Calculated properties

| compound | system | theory | remark | segregation energy from a substitutional site in bulk RhAl (negative if bound) (most stable site) [eV] |
|---|---|---|---|---|
| substitutional Mo on the Al site at the Σ3 (112)[1-10] symmetric tilt grain boundary of CsCl-type RhAl | solute concentration at the boundary of 1 atom/0.87 nm² | r2SCAN | not checked against measurements | -0.64 |